Computed values

hybrid DFT (HSE06) run on Y4Co2Pd (C2/m) finished: volume per atom = 21.6 Å^3/atom